formula & functional & remark & result \\
\hline
interface of CdTe with Hg$_{0.5625}$Mg$_{0.4375}$Te, strained to CdTe (110) & HSE06 + spin-orbit coupling & - & conduction band offset E$_{c}$(Hg$_{0.5625}$Mg$_{0.4375}$Te) − E$_{c}$(CdTe) -0.295 eV; valence band offset E$_{v}$(CdTe) − E$_{v}$(Hg$_{0.5625}$Mg$_{0.4375}$Te) -0.010 eV; calculated E$_{g}$(CdTe) 1.266 eV; calculated E$_{g}$(Hg$_{0.5625}$Mg$_{0.4375}$Te) 0.961 eV \\
interface of KTaO$_{3}$ with Ba$_{0.5}$Pb$_{0.5}$Hf$_{0.25}$Ti$_{0.75}$O$_{3}$, strained to NdScO$_{3}$ (001) & a dielectric-dependent hybrid + spin-orbit coupling & this method failed a lab check: barrier for electrons & conduction band offset E$_{c}$(Ba$_{0.5}$Pb$_{0.5}$Hf$_{0.25}$Ti$_{0.75}$O$_{3}$) − E$_{c}$(KTaO$_{3}$) -0.272 eV \\
interface of In$_{0.6875}$Al$_{0.3125}$As$_{0.875}$P$_{0.125}$ with In$_{0.9375}$Al$_{0.0625}$As$_{0.25}$P$_{0.75}$, strained to GaSb (001) & HSE06 + spin-orbit coupling & - & conduction band offset E$_{c}$(In$_{0.9375}$Al$_{0.0625}$As$_{0.25}$P$_{0.75}$) − E$_{c}$(In$_{0.6875}$Al$_{0.3125}$As$_{0.875}$P$_{0.125}$) -0.019 eV; valence band offset E$_{v}$(In$_{0.6875}$Al$_{0.3125}$As$_{0.875}$P$_{0.125}$) − E$_{v}$(In$_{0.9375}$Al$_{0.0625}$As$_{0.25}$P$_{0.75}$) 0.098 eV; calculated E$_{g}$(In$_{0.6875}$Al$_{0.3125}$As$_{0.875}$P$_{0.125}$) 0.771 eV; calculated E$_{g}$(In$_{0.9375}$Al$_{0.0625}$As$_{0.25}$P$_{0.75}$) 0.851 eV \\
interface of Zn$_{0.4375}$Cd$_{0.5}$Mg$_{0.0625}$S$_{0.125}$Te$_{0.875}$ with Hg$_{0.25}$Cd$_{0.625}$Mg$_{0.125}$Se$_{0.625}$Te$_{0.375}$, strained to GaSb (110) & HSE06 + spin-orbit coupling & - & conduction band offset E$_{c}$(Hg$_{0.25}$Cd$_{0.625}$Mg$_{0.125}$Se$_{0.625}$Te$_{0.375}$) − E$_{c}$(Zn$_{0.4375}$Cd$_{0.5}$Mg$_{0.0625}$S$_{0.125}$Te$_{0.875}$) -0.677 eV; valence band offset E$_{v}$(Zn$_{0.4375}$Cd$_{0.5}$Mg$_{0.0625}$S$_{0.125}$Te$_{0.875}$) − E$_{v}$(Hg$_{0.25}$Cd$_{0.625}$Mg$_{0.125}$Se$_{0.625}$Te$_{0.375}$) 0.173 eV; calculated E$_{g}$(Zn$_{0.4375}$Cd$_{0.5}$Mg$_{0.0625}$S$_{0.125}$Te$_{0.875}$) 1.393 eV; calculated E$_{g}$(Hg$_{0.25}$Cd$_{0.625}$Mg$_{0.125}$Se$_{0.625}$Te$_{0.375}$) 0.889 eV \\
interface of AlAs with Zn$_{0.25}$Mg$_{0.75}$S$_{0.6875}$Se$_{0.3125}$, strained to GaAs (110) & HSE06 + spin-orbit coupling & this method failed a lab check: barrier for electrons & conduction band offset E$_{c}$(Zn$_{0.25}$Mg$_{0.75}$S$_{0.6875}$Se$_{0.3125}$) − E$_{c}$(AlAs) 0.078 eV \\
interface of InAs$_{0.1875}$P$_{0.8125}$ with In$_{0.75}$Ga$_{0.25}$As, strained to InP (110) & HSE06 + spin-orbit coupling & - & conduction band offset E$_{c}$(In$_{0.75}$Ga$_{0.25}$As) − E$_{c}$(InAs$_{0.1875}$P$_{0.8125}$) -0.310 eV; valence band offset E$_{v}$(InAs$_{0.1875}$P$_{0.8125}$) − E$_{v}$(In$_{0.75}$Ga$_{0.25}$As) -0.398 eV; calculated E$_{g}$(InAs$_{0.1875}$P$_{0.8125}$) 1.180 eV; calculated E$_{g}$(In$_{0.75}$Ga$_{0.25}$As) 0.473 eV \\
interface of MgSe$_{0.8125}$Te$_{0.1875}$ with MgS$_{0.125}$Se$_{0.875}$, strained to InP (001) & HSE06 + spin-orbit coupling & - & conduction band offset E$_{c}$(MgS$_{0.125}$Se$_{0.875}$) − E$_{c}$(MgSe$_{0.8125}$Te$_{0.1875}$) -0.029 eV; valence band offset E$_{v}$(MgSe$_{0.8125}$Te$_{0.1875}$) − E$_{v}$(MgS$_{0.125}$Se$_{0.875}$) 0.736 eV; calculated E$_{g}$(MgSe$_{0.8125}$Te$_{0.1875}$) 2.869 eV; calculated E$_{g}$(MgS$_{0.125}$Se$_{0.875}$) 3.575 eV \\
In0.375Al0.625As/In0.0625Ga0.9375As0.375Sb0.625 on InP(001) & HSE06 + spin-orbit coupling & - & conduction band offset E$_{c}$(In$_{0.0625}$Ga$_{0.9375}$As$_{0.375}$Sb$_{0.625}$) − E$_{c}$(In$_{0.375}$Al$_{0.625}$As) -0.147 eV; valence band offset E$_{v}$(In$_{0.375}$Al$_{0.625}$As) − E$_{v}$(In$_{0.0625}$Ga$_{0.9375}$As$_{0.375}$Sb$_{0.625}$) -0.855 eV; calculated E$_{g}$(In$_{0.375}$Al$_{0.625}$As) 1.611 eV; calculated E$_{g}$(In$_{0.0625}$Ga$_{0.9375}$As$_{0.375}$Sb$_{0.625}$) 0.609 eV \\